DFT results

When Tb₄FeCr₃O₁₂ (terbium iron chromium oxide) (space group P2/m) is calculated with r²SCAN+rVV10, the energy of formation is -3.12 eV per atom.